{"formula": "HCOO adsorbed on Ru(0001) already carrying 5.9 CH3 adsorbates per square nanometre", "case": "surface cell area 1.02 nm²", "xc": "rev-vdW-DF2", "nearest-neighbour O_ads–Ru_surf distance [Å]": 2.13, "intra-adsorbate O–C bond length [Å]": 1.27, "intra-adsorbate C–H bond length [Å]": 1.11}